Calculated properties

RPBE run on Ta at the coincidence interface of Ir(111) with Ta-terminated WC-type TaN(0001), one solute atom per 1.02 nm², matched at 16:13 surface cells, rotated by 13.9°, TaN strained by 2.7% and 2.7% (remark: the same calculation in r2SCAN missed its lab check; an idealized interface, with no sites tried inside the TaN; the conductor would break within itself first) finished: Rice-Wang change in the work of separation per solute atom (negative if embrittling) (solute on the Ir fracture surface) = -0.34 eV
r²SCAN run on nickel monoaluminide (Pm3̄m, cubic), vacancy-mediated Cd diffusion, on the Al sublattice, in a pair with one Al vacancy (remark: this method missed its lab check; an upper bound) finished: activation energy of diffusion at a fixed vacancy concentration = 1.95 eV
transition-state theory on HSE06-D3(BJ)//r²SCAN+rVV10 run on α-quartz SiO₂(101̄0) with 7.6 vicinal silanols per 100 Å², etch step (*O)2SiF2 + HCl(g) → (*O)SiClF2 + *OH (HCl breaking the Si-O back bond; once the site has reacted with 1 HF), cell area 1.31 nm² (remark: r2SCAN+rVV10 missed its lab check on barriers) finished: log10 of the rate of crossing the barrier in s⁻¹ (from the gas at 1 Torr, per free site, 25 °C) = -18.8, log10 of the rate of crossing the barrier in s⁻¹ (from the gas at 1 Torr, per free site, 250 °C) = -9.9, log10 of the rate of crossing the barrier in s⁻¹ (from the gas at 1 Torr, per free site, 600 °C) = -5.1, log10 of the rate constant of crossing the barrier in s⁻¹ (from the adsorbed state, 25 °C) = -14.7, log10 of the rate constant of crossing the barrier in s⁻¹ (from the adsorbed state, 250 °C) = -3.4, log10 of the rate constant of crossing the barrier in s⁻¹ (from the adsorbed state, 600 °C) = 2.6
a mean-field microkinetic model on rev-vdW-DF2 (worse than guessing on published processes) run on thermal ALD of MoSi2 on Mo/Si-terminated tetragonal MoSi2(110) from Mo(N(CH3)2)4, then SiH2I2, doses: 10 Pa for 2 s then 100 Pa for 10 s, with 5 s purges (remark: this model missed its lab check; growth from the precursor alone may be false; the model has no sink for the precursor's carbon, so any that stays limits growth; some by-products' volatility is assumed; saturation is unsure, as dense layers rebuild the surface; no growth of MoSi2, with solid SiC favoured; that may be false, as this functional puts deposition too far uphill) finished: net Mo growth per cycle (100 °C) = 0.00 atoms/nm², net Si growth per cycle (100 °C) = 0.00 atoms/nm²